At the HSE level, interstitial Co in monoclinic HfO2 (P21/c) (net spin 1 μB at charge 0 and 0 μB at charge -1) shows a mass-weighted displacement ΔQ between the charge states (0/-1) of 2.75 amu^½ Å and a largest displacement of an atom between the charge states (0/-1) of 0.18 Å.